DFT results

According to LAK on r2SCAN geometries, an O atom (bonded to 3 In and 1 Zn; 3.32 Å from the defect) at interstitial H (charge -1; as a hydroxyl; nearest metals Ga at 2.4 Å, In at 2.8 Å, In at 3.0 Å, In at 3.1 Å and In at 3.1 Å) in amorphous In-Ga-Zn oxide (In:Ga:Zn = 10:1:1) (remark: such values missed their lab check; a learned potential made the glass; metals trap two of the electrons, and in HSE06 such forms are almost never as stable as charge +1; includes a lasting rearrangement of the glass) has a ¹⁷O quadrupole coupling constant (C_Q) of 2.21 MHz.